Computed values

According to r2SCAN+rVV10, the reaction Ti-O + NH3 → Ti-NH2 + H-O of one molecule with one Ti-O bond in amorphous TiSi2O6 (at one 1.82 Å bond picked for a low transition state, with the attacked Ti bonded to 4 O, and the leaving O to 2 Ti at an angle of 131° to the bond, in the product) (remark: a learned potential made the glass; other bonds change too) has an internuclear distance r between the attacked titanium and the leaving oxygen of 3.67 Å, a distance from the molecule-derived N to the attacked Ti site of 1.97 Å, an interatomic distance between the reacting molecule's N and the migrating H of 3.55 Å and a distance of the transferred hydrogen atom from the leaving oxygen atom of 0.97 Å.